First-principles data

HSE06+D3(BJ)//r²SCAN+rVV10 run on adsorbed iron cluster of 6 atoms on single-layer WSe2, lowest form found, unreacted with the surface (remark: the same calculation in r2SCAN+rVV10 missed its lab check; a much lower form may have been missed; rests on an intact structure that is metastable against reacting with the surface) finished: splitting energy into 4-atom + 2-atom adsorbed clusters = 2.85 eV
HSE06+D3(BJ)//r²SCAN+rVV10 run on a 6-atom Ir cluster on bare α-MoO3(010), lowest form found, unreacted with the surface (remark: the same calculation in r2SCAN+rVV10 missed its lab check; rests on an intact structure that is metastable against reacting with the surface; the program warned about an electronic state; the flat form isn't level) finished: splitting energy into 4-atom + 2-atom adsorbed clusters = 1.86 eV